Calculated properties

CuAu-I ordered InGaAs2 (P-4m2), (112) surface
functional: the study of adsorption in HSE06+D4 (starting from r2SCAN's structures)
HSE06-D4 adsorption energy of CO: -0.40 eV

LiIn(CN2)2 (Pbcn)
functional: DFT-HSE06
theoretical band gap: 4.30 eV

Er₃SbTe₂ (Immm)
functional: DFT-r2SCAN
ΔHf: -1.43 eV per atom

LiZr16As15 (Im-3m)
functional: DFT-r2SCAN
ρ_calc: 6.63 g cm⁻³
energy relative to competing phases: 112 meV/atom
E_coh: 5.41 eV per atom
N(EF): 0.43 per eV per atom

BiMg₂FeO₆ (bismuth magnesium iron oxide) (R3)
functional: r2SCAN+rVV10
bulk elastic modulus: 155 GPa

MnPt₁₁Ge₂₄ (manganese platinum germanide) (P2/m)
functional: DFT-r2SCAN
bulk elastic modulus: 124 GPa

Sc₅Hf₅Si₆ (scandium hafnium silicide) (Amm2)
functional: DFT-r2SCAN
G: 76 GPa
Young's modulus of elasticity: 186 GPa

Ca₇Ge₃O₂ (Cmmm), (010) surface
functional: RPBE
ΔE_ads of undissociated NH₃ at the RPBE level: -0.59 eV

TmYPd (Pnma)
functional: DFT-r2SCAN
ΔHf: -0.67 eV per atom

Ga24TiGe5O48 (P2/m)
functional: r2SCANh
theoretical band gap: 4.05 eV

V₂OsC (vanadium osmium carbide) (P6₃/mmc), neutral carbon vacancy
functional: DFT-r2SCAN
vacancy-induced change in total magnetic moment: 0.00 μ_B

Ba₄Cu₂O₇ (barium copper oxide) (Cmmm)
functional: DFT-r2SCAN
ρ_calc: 5.24 g cm⁻³
energy relative to competing phases: 105 meV/atom
E_coh: 4.77 eV per atom